H-covered (0001̄) surface of InN, reaction SiH2(g) + H* → SiH3* (insertion in a surface bond) at a surface N atom, 3/4 ML H, 1.30 nm² supercell
functional: RPBE//r²SCAN+rVV10
remark: not checked against measurements; a higher saddle may lie on the way; a lower path may exist; a structure isn't fully relaxed
ETS relative to separated reactants: 0.48 eV

fluorinated monoclinic ZrO2(-111), with 18.0 F per nm², reaction Zr(C2H5)* + F* + C2H6(g) → Zr(C2H5)2* + HF(g) at a top Zr atom (originally bonded to 6 F; already out on the surface, 6.4 Å from its lattice site), in a rebuilt form of the surface, 1.33 nm² cell
functional: RPBE//r²SCAN+rVV10
remark: not checked against measurements; includes a rearrangement of the surface; the surface has many rebuilt forms, and lower ones may exist; the surface is metastable, as it has a lower form
reaction energy of the ligand uptake step: 1.66 eV

orthorhombic TiSi₂ (space group Fddd, No. 70), P hopping between interstitial positions, lowest-energy state P replacing Si with the host atom displaced, a shortest, c longest axis
functional: RPBE on rescaled r²SCAN geometries
remark: not checked against measurements; the lowest interstitial has a host atom off its site, which may take a high barrier to reach; in the undisturbed crystal it would dissolve less, bind to vacancies more strongly and perhaps move faster; an unconverged hop may be higher
[100] migration barrier ΔE_mig without zero-point vibrational energy (ZPVE): 0.37 eV
diffusion barrier along [100] with r2SCAN zero-point correction: 0.37 eV

β-Ga₂O₃ (space group C2/m, No. 12), Be substitutional on Ga complexed with a S substitutional on O, charge +1, on the Ga site with 4 O at 1.84 to 1.87 Å and the O site with 3 Ga at 1.84 to 1.94 Å, atom: O with 1 S at 1.71 Å and 2 Ga at 1.93 to 2.12 Å, 1.7 Å from the defect
functional: HSE06 ΔSCF on r²SCAN geometries
remark: such values missed their lab check
O 1s core-level shift relative to the same site in the perfect crystal: 2.09 eV
O 1s BE shift referenced to the mean over O sites in the pristine host: 1.86 eV

hafnon (HfSiO₄), Ni substitutional on Si, chemical potentials referenced to the elemental phases
functional: rev-vdW-DF2 with HSE06 band edges
remark: not checked against measurements
midgap formation energy: 7.36 eV
most stable charge state with the Fermi level at midgap: -1 e

4H-SiC(0001) with a monolayer of H (one on each outermost Si atom), etch step (*C)3SiH + H2O2(g) → (*C)2SiH(OH) + *C(OH) (H2O2 breaking the Si-C back bond), cell area 0.98 nm²
functional: HSE06-D3(BJ)//r²SCAN+rVV10
remark: on the hexagonally stacked one of this polytype's two terraces
calculated band gap of the thin slab before the reaction step, including surface states: 3.44 eV
E_HOMO − E_vac of the slab before reaction: -6.51 eV
lowest unoccupied level of the slab relative to the vacuum level before reaction: -3.07 eV

non-crystalline In–Ga–Zn oxide with [In]:[Ga]:[Zn] = 4:2:3, In atom (neighbours O at 2.11, 2.13, 2.14, 2.15 and 2.18 Å; nearest metal Zn at 3.11 Å; 7.48 Å from the defect) at an O vacancy holding one H (charge 0; as H on metal; the missing O was bonded to 2 In and 1 Zn; nearest metals Zn at 1.8 Å, In at 1.8 Å, In at 3.3 Å, Ga at 3.5 Å and In at 3.5 Å)
functional: r2SCAN meta-GGA
remark: not checked against measurements; a learned potential made the glass; it may ionize in a larger cell; this method's Ga and In couplings were 30 to 70% too small in two measured radicals; the isotropic part lacks core polarization; this form is never the stable one in HSE06
isotropic hyperfine interaction with the indium-115 nucleus: 111 MHz
¹¹⁵In HFCC (smallest-magnitude principal component): 108 MHz
¹¹⁵In A-tensor principal value (middle by absolute value): 109 MHz
largest-magnitude eigenvalue of the In-115 hyperfine matrix: 116 MHz

the reaction SiH(CH3)3* → SiH(CH3)2* + CH3* on Mo(110) precovered with 10.7 Si per nm², 1.12 nm² cell
functional: r²SCAN+rVV10//rev-vdW-DF2
remark: the same calculation in rev-vdW-DF2 missed its lab check on clean surfaces' barriers; the clean surface's value is doubtful; it binds differently on the clean surface
change in apparent activation energy relative to the clean surface, both measured from the gas phase: 0.56 eV